First-principles data

Q: What does r²SCAN give for one additional F atom incorporated in an amorphous Ru37Ta37N26 matrix (single cell, lowest-energy site, Ta neighbors at 2.16, 2.19 and 2.59 Å) (remark: a most stable site has a host atom moved to another place, and a lower one may have been missed; a learned potential made the glass)?
A: The Bader atomic charge q(F) is -0.79 e, the est. partial vol. of F is 7.1 Å³ and the largest shift in a host atom's position (one nitrogen atom) is 2.06 angstrom.

Task: estimate the DD-r²SCAN result for Ga on Si's site next to a vacancy of Si in 4H-SiC (P63mc) (on the hexagonal site of Si and the quasi-cubic site of Si, net spin 3 μB at charge -2 and 2 μB at charge -3) (remark: the spin is unsure; the pair isn't bound at some charges).
Answer: (2-/3-) triple acceptor level above the valence band 2.83 eV and (2-/3-) triple acceptor level below the conduction band 0.68 eV

Q: What does r²SCAN give for Zr in the symmetric tilt Σ3(111)/[1-10] GB of fcc Al (1 solute atom per 0.83 nm²) (remark: only its sign was checked against measurements; may depend on the cell's size)?
A: The effect of solute on work of separation, per solute atom, Rice-Wang (positive = cohesion-enhancing, negative = embrittling), ground-state solute site on either fracture surface is 0.11 eV and the segregation-induced change in ideal work of fracture per unit area, solute at its most stable site on either fracture surface is 0.02 J/m².

Q: What does ωB97M-V//ωB97X-D3(BJ) give for the reactant complex of the gas-phase ligand exchange WOF4 + Al(N(CH3)2)3 → WO(N(CH3)2)F3 + Al(N(CH3)2)2F (spin singlet) (remark: not checked against measurements)?
A: The 298 K enthalpy referenced to the isolated reactants is -138.5 kJ mol⁻¹.

Task: estimate the r²SCAN result for O on As's site at the Al core of the 90° Shockley partial in AlAs (F-43m) (Burgers vector 1/6⟨112⟩, line along ⟨110⟩, glide plane (111), core structure: glide set, with the double-period reconstruction, one defect per 16.1 Å of line) (remark: this method missed its lab check in Si; includes the potential of a charged line, which depends on the cell).
Answer: defect–dislocation binding energy at E_F = E_V + 0.78 eV, positive for attraction 1.47 eV and defect–dislocation binding energy at E_F = E_V + 1.29 eV, positive for attraction 1.32 eV

Q: What does GGA-PBEsol give for an isolated Cr adatom on Ag(111) (remark: the same calculation in r2SCAN+rVV10 missed its lab check on metal adatoms)?
A: The adsorption energy referenced to the isolated gas-phase atom (negative if bound) is -2.131 eV.

Q: What does HSE give for Zr_{i} diffusion in quartz-type germania (path: the lowest for long-range travel along one line, charge +4) (remark: a rival form or path lies close; not checked against measurements)?
A: The activation volume for migration (positive when the barrier increases with pressure) is 8.3 Å³, the biaxial strain sensitivity of the activation energy for migration, (001) plane, tension positive is -74 meV/%, the smallest signed change in migration barrier per unit tensile strain over all orientations, uniaxial stress along [100] is -51 meV/% and the max. dE_m/dε over orientations (uniaxial stress ∥ [100], tensile ε > 0) is -1 meV/%.

Task: estimate the PBEsol on HSE06 geometries result for Ni incorporated on the Al sublattice in alpha-aluminum oxide (R-3c, #167) (charge 0, spin 1/2, about C1 symmetry, nucleus: O with 3 Al at 1.84 to 1.94 Å and 1 Ni at 1.94 Å, 1.94 Å from the atom with the most spin).
Answer: ¹⁷O isotropic hyperfine coupling constant -36.1 MHz, anisotropic part b of the ¹⁷O hyperfine interaction (A∥ = a_iso + 2b) -10.6 MHz and spin-up minus spin-down electron count in the atom's Voronoi cell 0.058 electrons

Q: What does RPBE give for cubic yttria (Ia-3, #206) (C-type structure, uniaxial tensile stress along [110]) (remark: not checked against measurements)?
A: The engineering tensile strain at peak stress is 15 %.

Q: What does ωB97M-V without VV10//ωB97X-D3(BJ) give for gaseous SePh2 (name: diphenylselenium)?
A: The molecular dipole moment is 1.45 D.

Task: estimate the ωB97X-D3(BJ) result for the reactant complex of the gas-phase silylation MoH2Cp2 + Si2Cl6 → MoH(SiCl3)Cp2 + SiHCl3 (spin singlet).
Answer: r_Mo–H (bond cleaved in the reaction) 1.69 angstrom, MBO of the Mo–H bond that breaks in the reaction 0.80, scissile Si–Si bond distance 2.34 angstrom, Mayer bond order of the Si-Si bond cleaved in the reaction 0.89, r(Mo–Si) for the bond made in the reaction 4.54 angstrom and Mayer bond order of the Mo–Si bond formed in the reaction 0.00

Q: What does r²SCAN+rVV10 give for the reaction F* + H* → HF(g) (recombinative desorption) at the two atoms of one dimer (Ge-F and Ge-H) on otherwise Cl-covered Ge(001)-2×1 (2.56 nm² cell) (remark: this method missed its lab check on barriers)?
A: The activation energy is 1.71 eV and the energy barrier of the reverse surface reaction, from adsorbed products is 0.69 eV.

Task: estimate the r²SCAN result for cleavage fracture on a (100) plane decorated with Si_Cu substitutional defects in cubic copper (Fm-3m, #225) (3.92 Si atoms/nm² (1 per 4 primitive surface cells), charge-neutral supercell, cleaved between atomic layers 1.79 Å apart) (remark: this method missed its lab check).
Answer: relaxed ΔW_sep per Si atom (bulk-to-surface E_seg, negative if embrittling) -0.29 eV and relative change in relaxed W_sep vs. the pure crystal -5.3 %

Task: estimate the rev-vdW-DF2 result for adsorbed NH2 on the Si/Ti-terminated (0001) surface of Ti5Si3 (periodic surface cell of 1.44 square nanometres) (remark: the surface itself rearranges; at best metastable in rev-vdW-DF2; the program warned about an electronic state).
Answer: electron work function at a surface coverage of 13.9 nm⁻² 2.48 eV and Bader net charge per adsorbed species (mean) at 13.9/nm² -0.73 e

Task: estimate the DD-PBE0 on HSE06 geometries result for Pd on Ga's site in wurtzite GaN (P63mc) (charge -1, spin 1, about Cs symmetry, nucleus: Ga with 4 N at 1.91 to 1.95 Å, 3.19 Å from the atom with the most spin).
Answer: ⁶⁹Ga nuclear quadrupole coupling eQV_zz/h -8.28 MHz and spin-up minus spin-down electron count in the atom's Voronoi cell 0.005 electrons

Q: What does B2GP-PLYP-D3(BJ)//ωB97X-D3(BJ) give for the gas-phase ion-pair formation e⁻ + In(NMe2)2 → In(NMe2)⁻ + NMe2⁺ (rearranged) + e⁻ (remark: not checked against measurements)?
A: The 0 K thermochemical threshold energy is 6.22 eV.

Task: estimate the r²SCAN on r²SCAN+rVV10 geometries result for an F atom (bonded to Cl; accepting an H bond from O; one of 3 alike) of intact adsorbed ClF3 on dimerized (100) face of Si0.5Ge0.5, each dimer carrying OH on its silicon atom and H on its germanium atom, with the OH groups zigzagging from side to side along the row (0.82 nm⁻² coverage) (remark: one random arrangement of the alloy; at best metastable, as a reacted form is lower).
Answer: Bader atomic charge q(F) in the electronic ground state -0.52 e and range (max − min) of F 1s shifts over like atoms in the initial-state approximation 0.35 eV

Task: estimate the RPBE//r²SCAN+rVV10 result for the removal of one surface atom as SrF2(g) on bare SrO-terminated tetragonal SrTiO3(001) after adsorption of 7.4 HF per nm² (in-plane supercell area: 1.21 nm2) (remark: not checked against measurements; a rebuilt layer, which a real surface needn't reach; an upper bound).
Answer: minimum removal energy over the sites sampled, any ligands coming from the surface 2.90 eV

Task: estimate the r²SCAN result for an O atom (bonded to 3 In; to 3 In and 1 Ga without the defect; 1.70 Å from the defect) at an O vacancy (charge +2; the missing O was bonded to 4 In; nearest metals In at 2.1 Å, In at 2.2 Å, In at 2.4 Å, In at 2.6 Å and In at 3.5 Å) in amorphous indium-gallium oxide (3:1 In:Ga) (remark: not checked against measurements; a learned potential made the glass; the structure isn't a minimum in HSE06; without the cell's charged background, about 0.2 eV higher per unit of positive charge; with the core hole its sign may differ).
Answer: O 1s BE shift (initial state only) vs. mean O BE of the defect-free film 0.03 eV and initial-state O 1s core-level binding energy shift relative to the same atom in the defect-free structure -0.40 eV

Task: estimate the RPBE result for interstitial B at the coincidence interface of NiAl(110) with N-terminated wurtzite AlN(000-1) (one solute atom per 0.93 nm², matched at 8:11 surface cells, rotated by 12.4°, AlN strained by 3.7% and -2.7%) (remark: not checked against measurements; an idealized interface, with no sites tried inside the AlN).
Answer: ΔE_seg for the preferred segregation site, vs an interstitial site in bulk NiAl (<0 = bound) -2.54 eV

Q: What does GGA-PBEsol give for the type-B ledge (close-packed, with a triangular microfacet as its riser) on the (111)-oriented surface of cubic platinum (Fm-3m, #225) (1 ML high, unreconstructed) (remark: the same calculation in r2SCAN+rVV10 missed its lab check)?
A: The isolated-ledge energy per unit length extrapolated from vicinal surfaces with 5.6–15.2 Å wide terraces is 97.9 meV/Å.

Q: What does LAK ΔSCF on r²SCAN geometries give for a Ga atom (with a share of the trapped electrons; neighbours O at 1.87, 1.87 and 1.88 Å; nearest metal In at 2.66 Å; 1.64 Å from the defect) at an O vacancy (charge 0; the missing O was bonded to 2 In and 2 Ga; nearest metals Ga at 1.6 Å, In at 1.8 Å, In at 2.5 Å, Ga at 2.8 Å and Zn at 2.9 Å) in non-crystalline In–Ga–Zn oxide with [In]:[Ga]:[Zn] = 2:3:1 (remark: not checked against measurements; a learned potential made the glass)?
A: The Ga 2p chemical shift in binding energy, referenced to the average of all Ga sites in the defect-free film is -0.27 eV.

Q: What does HSE give for interstitial H near the interface of Si3N4 on Si(111) (2.4 Å into the Si from interface 2, bonded to 1 Si at charge +1, bonded to 1 Si at charge -1) (remark: one site in one model; a metastable level; this method missed its lab check)?
A: The Fermi energy relative to the Si VBM at which charge states 0 and -1 are equally stable is 1.01 eV, the thermodynamic transition level (0/-1), energy below the conduction band minimum of Si is 0.12 eV, the (0/-1) charge transition level above the VBM of amorphous Si3N4 is 2.34 eV and the energy from the 0/-1 transition level up to the amorphous Si3N4 CBM is 2.10 eV.

Q: What does r²SCAN on HSE06 geometries give for the vacancy–H complex (v_{In}–H_{i}) in zinc-blende indium phosphide (charge -1, spin 1/2, about Cs symmetry, nucleus: P with 3 In at 2.56 Å, with the most spin)?
A: The spin-up minus spin-down electron count in the atom's Voronoi cell is 0.695 electrons.